Task: estimate the r²SCAN result for Ba5Zn4 (C2/m).
Answer: cohesive energy 1.93 eV atom⁻¹, total DOS at the Fermi energy 0.40 per eV per atom and band-structure Sommerfeld coefficient γ_band 8.37 mJ/(mol K²)

Task: estimate the r²SCAN result for Na4UPu3S8 (R-3m).
Answer: cohesive energy 4.60 eV atom⁻¹ and mass per unit volume 5.73 g cm⁻³

Q: What does r2SCAN+rVV10 give for CaAg2NpBr8 (P2/m)?
A: The cohesive energy is 3.48 eV atom⁻¹ and the mass per unit volume is 5.11 g cm⁻³.

Q: What does r²SCAN give for Sr6Ga2Sn (Immm)?
A: The cohesive energy is 2.62 eV atom⁻¹, the total DOS at the Fermi energy is 0.50 per eV per atom, the band-structure Sommerfeld coefficient γ_band is 10.53 mJ/(mol K²) and the mass per unit volume is 3.82 g cm⁻³.

Q: What does r²SCAN give for BaFeCm2S5 (I4cm)?
A: The cohesive energy is 5.17 eV atom⁻¹, the mass per unit volume is 6.88 g cm⁻³ and the total magnetization is 10 μB per formula unit.

Task: estimate the r²SCAN result for LuNpON (Pmma).
Answer: cohesive energy 6.37 eV atom⁻¹, total DOS at the Fermi energy 0.18 per eV per atom, band-structure Sommerfeld coefficient γ_band 1.72 mJ/(mol K²) and mass per unit volume 10.95 g cm⁻³

Task: estimate the r2SCAN+rVV10 result for Mg2ScI6 (P-1).
Answer: cohesive energy 3.07 eV atom⁻¹ and mass per unit volume 4.56 g cm⁻³

Task: estimate the r²SCAN result for SrNiN (P4_2/mmc).
Answer: cohesive energy 4.39 eV atom⁻¹, total DOS at the Fermi energy 0.17 per eV per atom, band-structure Sommerfeld coefficient γ_band 1.17 mJ/(mol K²) and mass per unit volume 5.34 g cm⁻³

Q: What does r²SCAN give for PuNF (R-3m)?
A: The cohesive energy is 5.61 eV atom⁻¹ and the mass per unit volume is 10.87 g cm⁻³.

Q: What does r²SCAN give for Ba3Zn (P4/mmm)?
A: The cohesive energy is 2.00 eV atom⁻¹, the total DOS at the Fermi energy is 0.81 per eV per atom, the band-structure Sommerfeld coefficient γ_band is 7.64 mJ/(mol K²) and the mass per unit volume is 4.01 g cm⁻³.

Task: estimate the r²SCAN result for BaLa2Pt (R3m).
Answer: cohesive energy 4.52 eV atom⁻¹, total DOS at the Fermi energy 0.80 per eV per atom, band-structure Sommerfeld coefficient γ_band 7.60 mJ/(mol K²), mass per unit volume 6.08 g cm⁻³ and formation enthalpy with spin-orbit coupling -0.614 eV atom⁻¹

Task: estimate the r²SCAN result for Rb2TlNp2O7 (C2).
Answer: cohesive energy 5.31 eV atom⁻¹ and mass per unit volume 7.52 g cm⁻³

Task: estimate the r²SCAN result for Mn2ZnGa (Pmmn).
Answer: cohesive energy 2.86 eV atom⁻¹, total DOS at the Fermi energy 0.50 per eV per atom, band-structure Sommerfeld coefficient γ_band 4.72 mJ/(mol K²) and mass per unit volume 7.18 g cm⁻³

Q: What does r²SCAN give for NiCo3Cr8S16 (Pmm2)?
A: The cohesive energy is 4.28 eV atom⁻¹ and the mass per unit volume is 3.99 g cm⁻³.

Task: estimate the r²SCAN result for Ba8Mg2Ag (C2/m).
Answer: cohesive energy 2.10 eV atom⁻¹, total DOS at the Fermi energy 0.83 per eV per atom, band-structure Sommerfeld coefficient γ_band 21.4 mJ/(mol K²) and mass per unit volume 3.81 g cm⁻³

Q: What does r2SCAN+rVV10 give for Tl3Y3USe8 (R-3m)?
A: The cohesive energy is 4.75 eV atom⁻¹ and the mass per unit volume is 6.37 g cm⁻³.

Task: estimate the r²SCAN result for Cs3Np2O7 (P2_1/m).
Answer: cohesive energy 5.33 eV atom⁻¹ and mass per unit volume 7.08 g cm⁻³

Q: What does r²SCAN give for ThAu (Cmcm)?
A: The cohesive energy is 5.35 eV atom⁻¹.

Task: estimate the r²SCAN result for Li4Pu3TiS8 (C2/m).
Answer: cohesive energy 4.58 eV atom⁻¹ and mass per unit volume 5.46 g cm⁻³

Q: What does r²SCAN give for Sr4RhGe (C2/c)?
A: The cohesive energy is 3.13 eV atom⁻¹, the total DOS at the Fermi energy is 0.29 per eV per atom and the band-structure Sommerfeld coefficient γ_band is 4.08 mJ/(mol K²).

Q: What does r²SCAN give for NaPuWMoO8 (I-4)?
A: The cohesive energy is 5.99 eV atom⁻¹ and the mass per unit volume is 7.05 g cm⁻³.

Q: What does r²SCAN give for CsK2Np2O7 (P2_1/m)?
A: The cohesive energy is 5.36 eV atom⁻¹ and the mass per unit volume is 6.31 g cm⁻³.